## Fe2Co3 [I4/mmm]
r2SCAN results
calculated electronic band gap: 0.00 eV

## Pd2B [Pnnm], (110) surface
r2SCAN results
remark: on (110), with the saddle 0.76 eV below the gas
energy barrier for dissociating gaseous H2S on the surface (r²SCAN): 0.00 eV

## Y3GaO6 [Cmc21], (110) surface
DD-RSH-CAM, as a correction to r2SCAN results
depth of the valence band maximum below the vacuum level from DD-RSH-CAM: 7.14 eV
E_vac − E_CBM (DD-RSH-CAM): 0.29 eV

## Hg2In2Te [R-3m, no. 166]
r2SCAN+rVV10 results
E_f: -0.17 eV per atom

## β-Ti3Au [Pm-3n], (210) surface
r2SCAN results
γ_surf: 2.12 J m-2

## BaCaTi2O6 [Amm2], (011) surface
r2SCAN results
remark: may be polar
γ_surf: 1.28 J m-2

## orthorhombic Bi2Se3 [Pnma, no. 62]
r2SCAN+D4 results
magnetic moment per atom: 0.00 μB/atom

## MgZn4Te5 [P3m1]
the study of doping limits (r2SCAN+rVV10, against HSE06's band edges) results
EC − EF at the n-type doping limit: 0.41 eV

## Y6Co2Hg [Immm, no. 71]
r2SCAN results
E_f: -0.19 eV per atom

## Pb2HgO2I2 [C2/m, no. 12]
r2SCAN+rVV10 results
E_f: -0.91 eV per atom

## Na2AgIn3 [Fmm2, no. 42], NSP calculation
r2SCAN+rVV10 results
calculated electronic band gap: 0.00 eV

## half-Heusler YPtBi, temperature: 300
r2SCAN+rVV10 results
four-phonon contribution to the total scattering rate of heat-carrying phonons at 300 K (BTE, r2SCAN): 6.3 %
MFP below which phonons contribute 50% of κ_lat at 300 K (r²SCAN, BTE): 55.7 nm

## ordered In0.0625Ga0.5Al0.4375As0.5P0.5 [P1, no. 1]
r2SCANh results
E_f: -0.57 eV per atom

## Ti3GeO8 [C222]
HSE06 results
calculated lowest direct bandgap: 3.97 eV
calculated electronic band gap Eg with SOC included: 3.96 eV

## Ba(C2H2O4)(C2O4)·2H2O [C2/c, no. 15]
PBE0 results
magnetic moment per atom: 0.00 μB/atom

## Ni8Si2P(31-1) surface [C2/m, no. 12], NSP calculation
r2SCAN results
γ_surf: 2.20 J m-2